Simulation summary

Q: What does r²SCAN give for hexagonal perovskite Ba5Nb4O15?
A: The D_calc is 6.24 g/cm³, the ΔE vs. competing phases is -42 meV atom⁻¹ and the cohesive energy Ec is 6.48 eV/atom.

Q: What does r2SCAN+DMFT at 600 K with no U on the anions and a fixed double counting give for Ba2YCu4O8 (#65) (double counting: fixed, bands: r2scan, kelvin: 600)?
A: The relative DMFT spectral weight of the magnetic ions at the poorer gap edge (taken as 0 for no gap or a gap set by a wide band) is 0.00 %.

Task: estimate the r²SCAN result for SrTi2Nb2O6 (P4/mmm).
Answer: calculated band gap 0.0 eV

Task: estimate the r²SCAN result for HfGa3 (I4/mmm).
Answer: cell volume per atom 17 Å³ per atom

Task: estimate the HSE06 result for Li2VF6 (#136).
Answer: cell volume per atom 11 Å³ per atom

Q: What does rev-vdW-DF2 give for ScTe5 (#63)?
A: The formation energy per atom is -0.5 eV/atom.

Task: estimate the a photovoltaic cell's simulation (drift-diffusion, with HSE06's gap and AMSET on r2SCAN's bands) result for MgHgSe2 (#31).
Answer: PCE under a 450 nm laser 27.2 %, FF under 450 nm laser irradiation 83 %, zero-bias spectral responsivity (SR) at a laser wavelength of 450 nm 346 mA/W and open-circuit voltage under 450 nm laser illumination 0.95 V

Q: What does r²SCAN give for La4Ag2O (#139)?
A: The net magnetic moment μ is 0.0 Bohr magnetons per atom.